1. CaBiO3 (P21/c): r2SCAN average Ca-site bond length (8 nearest neighbors) 2.622 Å